{"compound": "RbLiThO3", "space_group": "#63", "method": "r2SCAN", "magnitude of e²qQ/h at the Li site [MHz]": 0.168, "frequency of the uppermost Li NQR line [MHz]": 0.088, "electric field gradient Vzz at Th [×10²¹ V/m²]": 62.2, "asymmetry parameter of the electric field gradient at Th": 0.50, "magnitude of e²qQ/h at the Th site [MHz]": 4679, "frequency of the uppermost Th NQR line [MHz]": 1344}